Benchmark for CaSO4 (Cmcm)

Poisson's ratio
- calculated, PBEsol: 0.262
- measured: 0.27 (anhydrite)
- measured: 0.28 (anhydrite, isotropic polycrystal average)

Longitudinal speed of sound
- calculated, PBEsol: 5.486 km/s
- measured: 6.01 km/s (anhydrite)
- measured: 6.15 km/s (anhydrite)